Computed values

When Ca2Hf3O8 (space group #12) is calculated with LDA (remark: doubtful), the hole effective mass (harmonic mean over directions) is 1.855 mₑ.